Compound	Space group	Method	Result
Ag₂ZrF₆	P4₂/mnm	r2SCAN shifted to the HSE06 gap	refractive index at long wavelengths 1.55; electronic permittivity 2.40; refractive index at 589 nm 1.56; birefringence at long wavelengths 0.015; birefringence at 589 nm 0.016; Abbe number 55
K₂CdSeS	P2₁/m	r2SCAN+rVV10 shifted to the HSE06 gap	refractive index at long wavelengths 2.05; electronic permittivity 4.21; refractive index at 589 nm 2.18; birefringence at long wavelengths 0.087; birefringence at 589 nm 0.141; onset of direct absorption at 1 per μm 2.54 eV
K₂VBr₂Cl₄	I4/m	r2SCAN+U+rVV10 shifted to the HSE06 gap	refractive index at long wavelengths 1.98; electronic permittivity 3.91; refractive index at 589 nm 2.15; birefringence at long wavelengths 0.022; birefringence at 589 nm 0.044; onset of direct absorption at 1 per μm 2.45 eV
Sr2H3F	Pmc21	r2SCAN shifted to the HSE06 gap	refractive index at long wavelengths 1.78; electronic permittivity 3.16; refractive index at 589 nm 1.82; birefringence at long wavelengths 0.019; birefringence at 589 nm 0.023; Abbe number 28
Li₄Fe₃AlO₈	R3̄m	r2SCAN+U shifted to the HSE06 gap	refractive index at long wavelengths 1.99; electronic permittivity 3.94; refractive index at 589 nm 2.05; birefringence at long wavelengths 0.143; birefringence at 589 nm 0.170; Abbe number 20
GdTbZn₂As₂O₂	P4mm	r2SCAN shifted to the HSE06 gap	refractive index at long wavelengths 3.02; electronic permittivity 9.10; refractive index at 589 nm 3.40; birefringence at long wavelengths 0.171; birefringence at 589 nm 0.328; onset of direct absorption at 1 per μm 2.35 eV
K₃YAc₂S₆	C2/m	r2SCAN+rVV10 shifted to the HSE06 gap	refractive index at long wavelengths 2.09; electronic permittivity 4.38; refractive index at 589 nm 2.18; birefringence at long wavelengths 0.095; birefringence at 589 nm 0.115; Abbe number 17
BaAg2ZnF6	P21/c	r2SCAN shifted to the HSE06 gap	refractive index at long wavelengths 1.61; electronic permittivity 2.60; refractive index at 589 nm 1.63; birefringence at long wavelengths 0.015; birefringence at 589 nm 0.017; Abbe number 54
Pb(BF₄)Br	C2/m	r2SCAN shifted to the HSE06 gap + SOC	refractive index at long wavelengths 1.74; electronic permittivity 3.04; refractive index at 589 nm 1.79; birefringence at long wavelengths 0.236; birefringence at 589 nm 0.275; Abbe number 22
C₆H₆CuIN₂O	P2₁/c	r2SCAN+rVV10 shifted to the HSE06 gap	refractive index at long wavelengths 2.00; electronic permittivity 3.99; refractive index at 589 nm 2.14; birefringence at long wavelengths 0.297; birefringence at 589 nm 0.387; onset of direct absorption at 1 per μm 2.23 eV
C₂₁H₁₇N	P1̄	r2SCAN+rVV10 shifted to the HSE06 gap	refractive index at long wavelengths 1.86; electronic permittivity 3.47; refractive index at 589 nm 1.94; birefringence at long wavelengths 0.392; birefringence at 589 nm 0.463; Abbe number 14
K₃IBr₂	P3̄m1	r2SCAN shifted to the HSE06 gap + SOC	refractive index at long wavelengths 1.66; electronic permittivity 2.75; refractive index at 589 nm 1.69; birefringence at long wavelengths 0.002; birefringence at 589 nm 0.003; Abbe number 32
K₂H₂Po	C2/c	r2SCAN shifted to the HSE06 gap + SOC	refractive index at long wavelengths 2.00; electronic permittivity 4.00; refractive index at 589 nm 2.18; birefringence at long wavelengths 0.048; birefringence at 589 nm 0.074; Abbe number 6.6
Gd₂V₂O₇	P1̄	r2SCAN+U shifted to the HSE06 gap	refractive index at long wavelengths 2.08; electronic permittivity 4.32; refractive index at 589 nm 2.14; birefringence at long wavelengths 0.099; birefringence at 589 nm 0.128; onset of direct absorption at 1 per μm 2.77 eV
Eu(NH₃)₂(BH₄)₂	Pbcn	r2SCAN+rVV10 shifted to the HSE06 gap	refractive index at long wavelengths 1.61; electronic permittivity 2.58; refractive index at 589 nm 1.64; birefringence at long wavelengths 0.038; birefringence at 589 nm 0.048; Abbe number 27
Fr₂K₄Zn₂O₅	C2/m	r2SCAN shifted to the HSE06 gap	refractive index at long wavelengths 1.80; electronic permittivity 3.25; refractive index at 589 nm 1.86; birefringence at long wavelengths 0.050; birefringence at 589 nm 0.075; Abbe number 16
BaZnTiF₇	P2₁/c	r2SCAN+U shifted to the HSE06 gap	refractive index at long wavelengths 1.55; electronic permittivity 2.41; refractive index at 589 nm 1.56; birefringence at long wavelengths 0.025; birefringence at 589 nm 0.026; Abbe number 74
K2Mn(SeO3)2	R-3m	r2SCAN+U shifted to the HSE06 gap	refractive index at long wavelengths 1.77; electronic permittivity 3.14; refractive index at 589 nm 1.80; birefringence at long wavelengths 0.161; birefringence at 589 nm 0.175; Abbe number 40
CsOsWO6	Imma	r2SCAN shifted to the HSE06 gap	refractive index at long wavelengths 2.51; electronic permittivity 6.28; refractive index at 589 nm 3.06; birefringence at long wavelengths 0.452; birefringence at 589 nm 1.171; onset of direct absorption at 1 per μm 2.19 eV
C₂₁H₁₅N₃O	P1̄	r2SCAN+rVV10 shifted to the HSE06 gap	refractive index at long wavelengths 1.94; electronic permittivity 3.77; refractive index at 589 nm 2.06; birefringence at long wavelengths 0.591; birefringence at 589 nm 0.773; Abbe number 8.5
LiMgGaF₆	P4₂nm	r2SCAN shifted to the HSE06 gap	refractive index at long wavelengths 1.41; electronic permittivity 2.00; refractive index at 589 nm 1.42; birefringence at long wavelengths 0.018; birefringence at 589 nm 0.019; Abbe number 120
RbVOBr₄	C2	r2SCAN+rVV10 shifted to the HSE06 gap	refractive index at long wavelengths 2.15; electronic permittivity 4.63; refractive index at 589 nm 2.77; birefringence at long wavelengths 0.388; birefringence at 589 nm 1.410; onset of direct absorption at 1 per μm 1.97 eV
Ag3TcCl7	Cm	r2SCAN+rVV10 shifted to the HSE06 gap	refractive index at long wavelengths 2.22; electronic permittivity 4.94; refractive index at 589 nm 2.61; birefringence at long wavelengths 0.036; birefringence at 589 nm 0.281; onset of direct absorption at 1 per μm 2.17 eV
CsLiGd₂O₄	Cmcm	r2SCAN shifted to the HSE06 gap	refractive index at long wavelengths 1.93; electronic permittivity 3.72; refractive index at 589 nm 1.96; birefringence at long wavelengths 0.033; birefringence at 589 nm 0.036; Abbe number 38